When PtCu4Zn5 (P4/mmm) is calculated with r²SCAN, the wavelength of the reflectance dip is 460 nm and the reflectivity at the bottom of the spectral dip is 35 %.

When Ba2IrZn3Sn4 (P-4m2) is calculated with r²SCAN, the wavelength of the reflectance dip is 420 nm and the reflectivity at the bottom of the spectral dip is 44 %.